| formula | space group | system | method | remark | κL (⊥ c, 300 K) [W/m·K] | lattice thermal conductivity along the c axis at 300 K [W/m·K] |
|---|---|---|---|---|---|---|
| 4H-SiC | P63mc | Fe on Si's site, 4H polytype, hexagonal (h) Si site, charge +1, 1 unpaired electron, no free-carrier scattering, 1e20 defects/cm³ | HSE06 (partly with r2SCAN force constants) + T-matrix and Boltzmann transport | the same calculation in r2SCAN missed its lab check on dopants that give free carriers; the defect's scattering is probably a little low; leaves out scattering by the defect's spin or reorientation; from a small supercell, whose images affect the defect strongly | 240 | 215 |